DFT results

At the MACE-MPA-0 (machine-learned potential) level, Ba2SrRuS6 in No. 148 (remark: not the ground state) shows an elastic constant C11 of 76.24 GPa, an elastic constant C12 of 50.72 GPa, an elastic constant C13 of 28.33 GPa, an elastic constant C33 of 52.11 GPa and an elastic constant C44 of 8.11 GPa.
According to GGA-PBEsol, AgIn2AlF6 in No. 225 has an elastic constant C11 of 84.43 GPa, an elastic constant C12 of 49.83 GPa and a highest zone-centre vibration of the computed cell of 561.1 cm⁻¹.
At the PET-OMAD-S (machine-learned potential) level, TaAlW2 in No. 225 shows an elastic constant C11 of 200.9 GPa, an elastic constant C12 of 220.3 GPa and an elastic constant C44 of 109.1 GPa.
At the PET-OMAD-S (machine-learned potential) level, PbZnSe2 in No. 122 (remark: doubtful: it relaxed to a cell whose proportions differ from the given one's by over 8%) shows an elastic constant C11 of 97.81 GPa, an elastic constant C12 of 55.44 GPa, an elastic constant C13 of 34.47 GPa, an elastic constant C33 of 22.58 GPa and an elastic constant C44 of 10.27 GPa.